First-principles data

Task: estimate the r2SCAN result for orthorhombic LaBaNO (space group Pca2$_1$).
Answer: volume 23.3 Å^3/atom

Task: estimate the r2SCAN result for monoclinic InBa$_2$SbP (space group P2$_1$/m).
Answer: volume 36.4 Å^3/atom

Q: What does r2SCAN give for trigonal BiLa$_3$Se$_2$ (space group P$\bar{3}$m1) (+1.5% isotropic strain within the (0001) plane)?
A: The volume is 31.5 Å^3/atom.

Task: estimate the MACE-MPA-0 (machine-learned potential) result for cubic Co$_2$Mg (space group Fd$\bar{3}$m).
Answer: volume 13.5 Å^3/atom